Calculations on the (100) surface of Bi2Se3 (P21/m) (14.4 Å film) with WC yield an EA of 4.61 eV.
With HSE06, we obtain for a slab model of the (001) surface of Ag₂In (film thickness ca. 12 Å, {0001} surface in the underlying hexagonal setting, Au substitution at the outermost In positions) a work function Φ of 4.60 eV.
Calculations on the Ga₂SiS (110) surface (I4̄2d, No. 122) (t_film = 11.7 Å) with HISS yield a theoretical VBM–CBM gap of 1.84 eV.
Calculations on neutral antisite Pb on the Sn sublattice in PbSnSeTe (P2/m, No. 10) (32-atom supercell, referenced to the pure elements) with r²SCAN yield a ΔEf of -0.67 eV.
Calculations on Ni substituting for Ru (site 1 of 3) in Ta2Ru3Si2 (R3m) (1 in 12) with HSE06 (remark: doubtful) yield a net spin magnetization integrated over the cell of 0.250 μB and a largest on-site spin moment of 0.031 μB.
Calculations on Ge on the Si site in Ca₂Pd₃Si (R3̄m, No. 166) (25% Ge-doped) with r²SCAN yield a N(E) within ~0.4 eV of EF of 0.343 states/eV per atom.
Calculations on Ba4SbBr5 (C2/m) with r2SCAN+SOC yield a hole effective mass (harmonic mean over directions) of 1.493 m0.
Calculations on BaPb₂SrO₄ (Cmmm, No. 65) with PBEsol yield a ΔEf of -1.87 eV/atom.
With r2SCAN+D3(BJ), we obtain for substitutional Se (site 2 of 2) in I (Cmcm, No. 63) (1 out of 32) an a of 7.221 Å, a b-axis length of 5.101 Å, a c lattice constant of 9.289 Å, an average distance from the dopant site to its 2 nearest neighbors of 2.562 Å and a change in average atomic volume of -0.155 %.
With optB88-vdW, we obtain for the Pd₂Ge₃ (001) surface (Pnma, No. 62) (t_film = 6.3 Å) a work function Φ of 4.51 eV.
Calculations on Sb substituting for Sn in CaLaAuSn (F-43m) (1 in 8) with r²SCAN yield an a of 7.633 Å, an average distance from the dopant site to its 8 nearest neighbors of 3.299 Å and a change in average atomic volume of -0.153 %.
With HSE12s, we obtain for FeIr2 (C2/m) (remark: not the ground state) a N(E) within ~0.2 eV of EF of 0.436 states/eV per atom, a spin polarization near the Fermi level of -13.08 % and a largest on-site spin moment of 3.773 μB.
With r²SCAN, we obtain for the Hf₅In (101̄0) surface (P6̄2m, No. 189) (t_film = 9.4 Å) a work function Φ of 3.21 eV.
With r²SCAN, we obtain for Rh on the Co site in ScMnCo₂C (P2/m, No. 10) (1 out of 12) (remark: doubtful: the cells may be in different spin or electronic states, so their differences needn't come from the stated change) an energy of substitution of -0.67 eV.
With r²SCAN, we obtain for the (11-20) surface of YScSe2 (P-3m1) (9.5 Å film) a work function Φ of 2.80 eV.
Calculations on S on the P site (next to 3 B) in InBP₂ (R3m, No. 160) (6.25% S-doped) with PBEsol (remark: doubtful: the cells may differ in a second way, such as a distortion that only some of them made, so their differences needn't come from the stated change) yield a N(E) within ~0.4 eV of EF of 0.145 states/eV per atom.
With PBEsol, we obtain for Zr₃Ta₄C₇ (P1, No. 1) a N(E) within ~0.4 eV of EF of 0.274 states/eV per atom.
Calculations on a slab model of the (100) surface of Na₃H₂I (thickness ≈ 9 Å, indices referred to the ordered cell, Ag substituted for the outermost Na) with PBEsol yield an EA of 3.48 eV.
Calculations on a two-dimensional (2D) nanosheet of Ca₂PbI₆ (P3̄1m, No. 162) (number of layers: 2) with HSE06+D3 yield an energy of cleavage of 0.12 J m-2.
With r²SCAN, we obtain for Ga8PAs6Sb (Pm) an a of 6.985 Å, a b-axis length of 4.031 Å and a c lattice constant of 13.36 Å.
Calculations on Ta₃Mo₂ (R3̄m, No. 166) with HSE06 yield a N(E) within ~0.4 eV of EF of 0.634 states/eV per atom.
Calculations on the (010) surface of Sr3Zn3Ga (P-1) (11.1 Å film) with HSE06 yield a work function Φ of 2.36 eV.
Calculations on the Mn₂TiS₄ (010) surface (C2/m, No. 12) (t_film = 4.9 Å) with PBEsol yield a magnetic moment of 0.76 μB per atom.
With HISS, we obtain for the Ni₄Al (001) surface (I4/m, No. 87) (t_film = 3.5 Å) a work function Φ of 4.76 eV.